Calculated properties

PBEsol on HSE06 geometries predicts that Y on the Zr site paired with Si on the Zr site in monoclinic zirconium(IV) oxide (charge 0, spin 1/2, about C1 symmetry, nucleus: Si with 4 O at 1.63 to 1.69 Å, part of the defect, 3.23 Å from the atom with the most spin) (remark: a lower, rearranged state exists) has an integrated spin magnetization in the atom's Voronoi volume of 0.000 electrons.
optB88-vdW//rev-vdW-DF2 gives the elementary step SiIN(CH$_3$)$_2$* → N(CH$_3$)$_2$* + SiI* over Si/Ti-terminated C54-TiSi$_2$(131) with lattice axes ordered a < b < c (remark: not checked against measurements; a bond is so stretched that an adsorbate may be little more than its pieces) a ΔE$_r$ (each adsorbed species calculated separately) of 0.19 eV.
rev-vdW-DF2 gives BH2 adsorbed on Ir(211) precovered with 3.7 B per nm² (1.09 nm² cell) (remark: an adsorbed state may be short-lived) a q$_{Bader}$(ads) of -0.25 e, a work-function difference between the surface with and without the adsorbate of -0.12 eV and an upper end of the adsorbate's harmonic vibrational spectrum of 2604 cm⁻¹.
rev-vdW-DF2 predicts that the reaction SiF2* → SiF* + F* on Co/Si-terminated CoSi2(110) has a r(Si···F) of the scissile bond in the transition structure of 1.99 Å, an absolute value of the transition-state imaginary frequency, frozen slab of 130 cm⁻¹, a net Bader charge of the adsorbate at the transition state of -0.48 e and a ΔZPE‡ (forward) of -0.04 eV.
PBEsol gives the band of the rock of CH3 bonded to Si (the 3rd highest in wavenumber of 3 such; one mode per cell) at the reacting site after the step O-H* + SiMe3(NMe2) → O-SiMe3* + HNMe2 on hydroxylated bixbyite Y2O3(111), with 3.1 bridging OH per nm² (1.9 nm² cell) (remark: such values missed their lab check in r2SCAN+rVV10; the product may have lower forms) a harmonic wavenumber of 634 cm⁻¹.
r2SCAN gives a Zn atom (bonded to 4 O; 3.92 Å from the defect) at an O vacancy holding one H (charge -1; as H on metal; the missing O was bonded to 2 In and 1 Zn; nearest metals In at 1.4 Å, In at 2.0 Å, Zn at 3.1 Å, Zn at 3.2 Å and In at 3.7 Å) in amorphous indium zinc oxide with an atomic In:Zn ratio of 2:1 (remark: such values missed their lab check; a learned potential made the glass; metals trap two of the electrons, and in HSE06 such forms are almost never as stable as charge +1; includes a lasting rearrangement of the glass) a ⁶⁷Zn NMR quadrupolar coupling parameter C_Q of -19.1 MHz and a η (EFG) of 0.78.
HSE06 on r²SCAN+rVV10 geometries gives monoclinic (P21/c) ZrO$_2$ with N on 1.56% of the anion sites and Cl on 1.56% of the anion sites (Zr$_{32}$O$_{62}$NCl supercell, cell shape and volume relaxed to zero stress) (remark: not checked against measurements) an offset of the highest occupied level from that of the polar Pca2_1 phase, aligned at the anions of -0.05 eV and a CBM relative to the polar Pca21 phase's CBM, anion-aligned of -0.22 eV.
HSE06 on r²SCAN geometries predicts that a single interstitial Ru atom in a-WO$_3$ (net charge +2, Fermi energy at midgap, cell average over ground-state sites) (remark: not checked against measurements; a learned potential made the glass; the glass settled further in some cells; this method may prefer other sites) has a solution energy relative to a free Ru atom of -7.14 eV.
G0W0@ωB97X-D3(BJ)//ωB97X-D3(BJ) predicts that gaseous SnCl2(NCMe) (name: (acetonitrile)dichlorotin) (remark: not checked against measurements) has an ionization energy of occupied level 2, counted from the highest, degenerate levels grouped of 10.8 eV, an ionization energy of occupied level 3, counted from the highest, degenerate levels grouped of 11.1 eV, an ionization energy of occupied level 4, counted from the highest, degenerate levels grouped of 11.4 eV, an ionization energy of occupied level 5, counted from the highest, degenerate levels grouped of 11.7 eV, an ionization energy of occupied level 6, counted from the highest, degenerate levels grouped of 12.3 eV and an ionization energy of occupied level 7, counted from the highest, degenerate levels grouped of 13.5 eV.
r²SCAN+rVV10 gives the etch step (*O)SiF3 + Cl2(g) → *OCl + SiClF3(g) (Cl2 breaking the last Si-O back bond; once the site has reacted with 1 HF) on F-covered amorphous SiO$_2$ (4.1 F atoms/nm²) (initial first coordination shell of one Si: F at 1.56, 1.56, 1.57 Å and O at 1.60 Å, in-plane cell area 1.45 nm²) (remark: one patch of a glass that a learned potential made; one site of one small amorphous model; the surface is metastable, as it has a lower form) a product-state length of the new O-Cl bond of 1.69 Å.
r²SCAN+rVV10 on rev-vdW-DF2 geometries gives an ordered monolayer of the amine C10H6F17N (R-NH2 → RNH2*, R = 1H,1H,2H,2H-perfluorodecyl) on unmodified copper (100) (remark: this kind of calculation missed its lab check) a grafting density σ with minimum energy per molecule (σ = 2.25, 2.63 or 3.16) of 2.25 molecules/nm².
PBEsol on HSE06 geometries predicts that an O vacancy (charge 0; 0.3 Å into the amorphous ZrO2 from the interface; nearest its centre are Si at 1.4 Å, Zr at 2.0 Å and O at 2.5 Å) in a stack of a-ZrO$_2$ on a-SiO$_2$ (remark: atoms' shifts narrowly missed their lab check; one small model of the interface) has a defect-induced Si 2p core-level binding-energy shift without final-state effects, for an individual atom 1.4 Å from the defect centre of -0.76 eV, a defect-induced Zr 3d core-level binding-energy shift without final-state effects, for an individual atom 2.0 Å from the defect centre of 0.01 eV, a defect-induced initial-state O 1s binding-energy shift for one atom 2.5 Å from the defect center (3rd highest value among 3 site types at that distance) of -0.44 eV, an initial-state ΔBE(O 1s) due to the defect (single atom, 2nd highest ΔBE of 3 site types 2.5 Å from defect center) of -0.28 eV, a defect-induced O 1s core-level binding energy shift (initial-state approximation, single atom at 2.5 Å from the defect centre, highest-valued of 3 groups there) of 0.09 eV and a defect-induced O 1s core-level binding-energy shift without final-state effects, for an individual atom 2.7 Å from the defect centre of -0.47 eV.
ωB97M-V/SMD//B3LYP-D4 gives the aqueous cleavage of the In-O bond of In(OH)2(H2O)-OIn(OH)2(H2O) (a cluster model of In2O3) by HO2⁻ (keeping its O-O bond) (3 further explicit waters, etchant at 1 mol/L, a path on which the metal first binds the new group) (remark: this method missed its lab check; the metal has fewer neighbors than in many solids, so may react far more easily than its film; the metal may hold too few waters; ωB97M-V's barriers on metals are below measured ones; forms with a further bridge, which can be much lower, were left out) an in vacuo electronic energy contribution to the free energy of activation at 25 °C of 9.6 kJ mol⁻¹, an implicit-solvent correction to the activation free energy at 25 °C of 23.1 kJ mol⁻¹, a zero-point correction to the Gibbs free energy barrier at 25 °C of 1.5 kJ mol⁻¹, a thermal enthalpy component of the free energy barrier at 25 °C of -3.4 kJ mol⁻¹ and an entropic component of the activation free energy (−TΔS, 25 °C) of 6.6 kJ mol⁻¹.
HSE06 on r²SCAN geometries gives Zn$_2$SnO$_4$ (P$_{4122}$) with W at 3.1×10²¹ cm⁻³ on 12.5% of Zn sites (periodically repeated neutral dopants, site with 6 O neighbors and point symmetry 2, r2SCAN lattice constants of the pristine host, no SOC) (remark: not checked against measurements; unreliable, as the coarse k-mesh may polarize the carriers falsely) a mag. moment/dopant of 2.98 μ_B, an atom-resolved magnetic moment M(W) of 2.33 μ_B and a magnetic moment on the ligands of W of 0.12 μ_B.
HSE06 ΔSCF on r²SCAN geometries predicts that Al on Mg's site next to a vacancy of Mg in MgO [Fm-3m] (charge -1, atom: O with 5 Mg at 1.98 to 2.05 Å, 2.2 Å from the defect) (remark: such values missed their lab check) has an O 1s BE shift vs. pristine crystal of -1.13 eV.
r2SCAN predicts that O interstitial defect in the vicinity of the orthorhombic Hf$_{0.5}$Zr$_{0.5}$O$_2$(100)/a-SiO$_2$ interface (1.2 Å into the amorphous SiO2 from interface 1, bonded to 1 O + 1 Si at charge +2, bonded to 1 Hf + 1 Si at charge -2, Fermi level at the VBM of orthorhombic Hf0.5Zr0.5O2, against O2 molecules) (remark: one site in one model; includes a wider rearrangement of the stack; the defect moves or rebonds away from this site; not checked against measurements) has a formation energy of the +2 charge state of 0.03 eV.
PBEsol on HSE06 geometries predicts that Mg on Ga's site next to Zn on Ga's site in beta-Ga2O3 [C2/m] (charge -1, spin 1/2, on the Ga site with 4 O at a mean 1.84 Å and the Ga site with 6 O at a mean 2.00 Å, about C1 symmetry, nucleus: Ga with 4 O at 1.83 to 1.86 Å, 3.3 Å from the atom with the most spin) has an e²qQ/h for ⁶⁹Ga of -17.9 MHz and an integrated spin magnetization in the atom's Voronoi volume of -0.001 electrons.
r²SCAN with a full core hole predicts that an O atom (neighbours Ga at 1.97 Å (which has 6 O), In at 2.06 Å (5 O), In at 2.22 Å (6 O), Ga at 2.30 Å (5 O); 2.05 Å from the defect) at an O vacancy (charge +2; the missing O was bonded to 2 In and 1 Ga; nearest metals In at 2.2 Å, In at 2.2 Å, Ga at 2.9 Å, In at 3.1 Å and Ga at 3.2 Å) in amorphous indium gallium oxide with an atomic In:Ga ratio of 2:1 (broadened by 1 eV, energy scale aligned to the experimental peak of ZnO) (remark: not checked against measurements; a learned potential made the glass) has an O K-edge absorption cross section at the 1st of 3 peaks of 0.93 Mb, a cross section at the 2nd of 3 maxima in the O K-edge NEXAFS of 0.63 Mb and an O K-edge XAS peak height (absolute cross section, 3rd of 3 peaks) of 0.73 Mb.
LAK on r²SCAN+rVV10 geometries predicts that 2H-MoTe$_2$ (P63/mmc) substitutionally doped with arsenic to 2.6×10²⁰ cm⁻³ (1% of the tellurium sites) (bulk layered material, ordered neutral dopants, lattice constants fixed at pristine r2SCAN+rVV10 values, SOC neglected) (remark: not checked against measurements) has a ratio of free-hole concentration to dopant concentration of 1.
rev-vdW-DF2 gives CH$_4$(ads) on Ti$_5$Si$_3$(0001) with Si/Ti termination (remark: the program warned about an electronic state) a longest C-H bond length in the adsorbate of 1.11 Å.
r²SCAN on PBEsol geometries gives Nb randomly substituted for Al in copper dialuminide (CuAl$_2$) [I4/mcm] (Al-site fraction 4%, overall site fraction 2.9/100) (remark: many defects may have changed form on relaxing) a N(E$_F$) of 0.32 states/(eV atom).
collision theory for hard spheres 5 Å across gives the homogeneous gas reaction in which Ga(C$_2$H$_5$)$_3$ and Al(CH$_3$)$_3$ swap ligands to yield Ga(C$_2$H$_5$)$_2$(CH$_3$) and Al(C$_2$H$_5$)(CH$_3$)$_2$ (remark: not checked against measurements; no saddle was found, and the real rate may be far lower) a log10 of the upper-bound bimolecular rate constant in cm³/(molecule·s) at 100 °C (high-pressure limit) of -9.6, a log10 of the upper-bound bimolecular rate constant in cm³/(molecule·s) at 200 °C (high-pressure limit) of -9.5, a log10 of the upper-bound bimolecular rate constant in cm³/(molecule·s) at 300 °C (high-pressure limit) of -9.5 and a log10 of the upper-bound bimolecular rate constant in cm³/(molecule·s) at 400 °C (high-pressure limit) of -9.4.
r²SCAN+rVV10 predicts that the reaction AsCl3(g) → AsCl2* + Cl* (dissociative adsorption; AsCl2 goes to the Si rest atom and Cl to the Si adatom) at an adatom and the nearest rest atom (bare Si and bare Si) on clean silicon (111) surface with a 2×2 array of adatoms (cell cross-section 1.54 nm² parallel to the surface) (remark: not checked against measurements) has an energy of adsorption before reaction, with negative values for bound states of -0.67 eV and a reaction energy with the separated reactants as the zero of energy, to the product of -2.92 eV.
r2SCAN predicts that a near-interface carbon interstitial in SiO$_2$/4H-SiC(11-20) (1.3 Å into the amorphous SiO2 from interface 2, bonded to 1 C + 1 H + 1 O + 1 Si at charge +2, bonded to 1 O + 2 Si at charge -2) (remark: one site in one model; one charge is only metastable; includes a wider rearrangement of the stack; the defect moves or rebonds away from this site; the same calculation in HSE06 missed its lab check) has a (0/-1) charge transition level above the VBM of 4H-SiC of 3.88 eV and a (0/-2) charge transition level above the VBM of 4H-SiC of 3.61 eV.